DFT results

Compound & Case & Functional & Remark & Total energy relative to the ferroelectric orthorhombic phase (Pca21) [meV per formula unit] \\
\hline
Mg-doped m-Hf$_{0.75}$Zr$_{0.25}$O$_{2}$ (P21/c), 3.12 cat% Mg, with 1.56% compensating O vacancies & zero pressure, one Hf$_{23}$Zr$_{8}$MgO$_{63}$ SQS & PBEsol & not checked against measurements & -56.5 \\
antipolar orthorhombic (Pbca) HfO2 with Y on 12.5% of the cation sites and W on 6.25% of the cation sites & stress-free, one quasi-random Hf26Y4W2O64 cell & LDA & not checked against measurements & -12.0 \\
Ca-doped m-Hf$_{0.75}$Zr$_{0.25}$O$_{2}$ (P21/c), 3.12 cat% Ca, with 1.56% compensating O vacancies & zero pressure, one Hf$_{23}$Zr$_{8}$CaO$_{63}$ SQS & r2SCAN & not checked against measurements & -51.8 \\
tetragonal (P42/nmc) Hf0.5Zr0.5O2 with Mg on 6.25% of the cation sites and Ta on 12.5% of the cation sites & stress-free, one quasi-random Hf13Zr13Ta4Mg2O64 cell & LDA & the same calculation in r2SCAN+rVV10 missed its lab check; the tetragonal cell is distorted, and is tetragonal only on average & 30.8 \\
HfO$_{2}$ in the antipolar Pbca structure, dual-substituted on the cation sublattice with 3.12% Si and 3.12% Ti & zero pressure, one Hf$_{30}$SiTiO$_{64}$ SQS & LDA & not checked against measurements & -7.4 \\
magnesium and molybdenum co-doped HfO$_{2}$, monoclinic P21/c polymorph, 6.25% and 6.25% of cation sites respectively & zero pressure, one Hf$_{28}$Mg$_{2}$Mo$_{2}$O$_{64}$ SQS & r2SCAN & not checked against measurements & -52.5 \\
tetragonal (P42/nmc) HfO$_{2}$ co-doped with 3.12 at.% Sc and 3.12 at.% P (cation basis) & zero pressure, one Hf$_{30}$ScPO$_{64}$ SQS & LDA & the same calculation in r2SCAN+rVV10 missed its lab check & -12.6 \\
Hf$_{0.5}$Zr$_{0.5}$O$_{2}$ in the antipolar Pbca structure, dual-substituted on the cation sublattice with 6.25% Y and 6.25% P & zero pressure, one Hf$_{14}$Zr$_{14}$Y$_{2}$P$_{2}$O$_{64}$ SQS & LDA & not checked against measurements & 15.7 \\
antipolar Pbca-Hf$_{0.25}$Zr$_{0.75}$O$_{2}$ with 3.12% of the host cations replaced by silicon & zero pressure, one Zr$_{24}$Hf$_{7}$SiO$_{64}$ SQS & LDA & not checked against measurements & -1.4 \\
monoclinic ZrO$_{2}$:(N,H) (P21/c, N on 1.56% and H on 1.56% of anion sites) & variable-cell relaxation to zero stress, Zr$_{32}$O$_{62}$NH supercell & r²SCAN+rVV10 & not checked against measurements & -41.3 \\
antipolar Hf$_{0.5}$Zr$_{0.5}$O$_{2}$ (orthorhombic, Pbca, No. 61) with site occupancies of 6.25% Y (cation) and 3.12% H (anion) & zero pressure, one Hf$_{15}$Zr$_{15}$Y$_{2}$O$_{62}$H$_{2}$ SQS & LDA & not checked against measurements & -12.1 \\
tetragonal (P42/nmc) Hf0.5Zr0.5O2 with Ca on 3.12% of the cation sites and W on 3.12% of the cation sites & stress-free, one quasi-random Hf15Zr15CaWO64 cell & PBEsol & the same calculation in r2SCAN+rVV10 missed its lab check & 33.7 \\
tetragonal (P42/nmc) Hf0.5Zr0.5O2 with Sr on 6.25% of the cation sites and W on 6.25% of the cation sites & stress-free, one quasi-random Hf14Zr14Sr2W2O64 cell & r²SCAN+rVV10 & this method missed its lab check; the tetragonal cell is distorted, and is tetragonal only on average & -6.8 \\
m-ZrO$_{2}$ in P21/c with Se replacing anions on 1.56% of anion sites & variable-cell relaxation to zero stress, Zr$_{32}$O$_{63}$Se supercell & r2SCAN & not checked against measurements & -54.8 \\
ZrO$_{2}$ in the antipolar Pbca structure, dual-substituted on the cation sublattice with 3.12% Ba and 6.25% Nb & zero pressure, one Zr$_{29}$Nb$_{2}$BaO$_{64}$ SQS & PBEsol & not checked against measurements & -12.5 \\
niobium and nitrogen co-doped monoclinic ZrO$_{2}$ (P21/c) with cation-site and anion-site dopant fractions of 6.25% and 3.12% respectively & zero pressure, one Zr$_{30}$Nb$_{2}$O$_{62}$N$_{2}$ SQS & LDA & not checked against measurements & -46.9 \\
calcium and tantalum co-doped HfO$_{2}$, monoclinic P21/c polymorph, 3.12% and 6.25% of cation sites respectively & zero pressure, one Hf$_{29}$Ta$_{2}$CaO$_{64}$ SQS & LDA & not checked against measurements & -46.8 \\
antipolar orthorhombic (Pbca) Hf0.25Zr0.75O2 with Ga on 12.5% of the cation sites and compensating vacancies on 3.12% of the O sites & stress-free, one quasi-random Zr21Hf7Ga4O62 cell & PBEsol & not checked against measurements; the polar phase is strongly distorted & 18.6 \\
Hf$_{0.5}$Zr$_{0.5}$O$_{2}$ in the antipolar Pbca structure, dual-substituted on the cation sublattice with 3.12% Sr and 6.25% Ta & zero pressure, one Zr$_{15}$Hf$_{14}$Ta$_{2}$SrO$_{64}$ SQS & PBEsol & not checked against measurements & -14.8 \\
non-polar orthorhombic (Pbcn) HfO2 with C on 1.56% of the anion sites and compensating vacancies on 1.56% of the O sites & variable-cell relaxation to zero stress, Hf$_{32}$CO$_{62}$ supercell & HSE06 on r²SCAN+rVV10 geometries & not checked against measurements & 32.1 \\
tetragonal (P42/nmc) Hf0.5Zr0.5O2 with Pr on 6.25% of the cation sites and compensating vacancies on 1.56% of the O sites & stress-free, one quasi-random Hf15Zr15Pr2O63 cell & r²SCAN+rVV10 & this method missed its lab check; the tetragonal cell is distorted, and is tetragonal only on average & 18.9 \\
non-polar orthorhombic (Pbcn) Hf0.5Zr0.5O2 with Se on 6.25% of the anion sites & zero pressure, one Hf$_{16}$Zr$_{16}$O$_{60}$Se$_{4}$ SQS & r2SCAN & not checked against measurements & -35.8 \\
Al/H co-doped o-HfO$_{2}$ (nonpolar Pbcn, Al on 3.12% of cation sites, H on 1.56% of anion sites) & zero pressure, one Hf$_{31}$AlO$_{63}$H SQS & PBEsol & not checked against measurements & 59.3 \\
ZrO$_{2}$ in the antipolar Pbca structure, dual-substituted on the cation sublattice with 6.25% Ba and 12.5% Ta & zero pressure, one Zr$_{26}$Ta$_{4}$Ba$_{2}$O$_{64}$ SQS & r2SCAN & not checked against measurements & -10.8 \\
HfO$_{2}$ in the antipolar Pbca structure, dual-substituted on the cation sublattice with 9.38% Al and 9.38% V & zero pressure, one Hf$_{26}$Al$_{3}$V$_{3}$O$_{64}$ SQS & LDA & not checked against measurements & 23.9 \\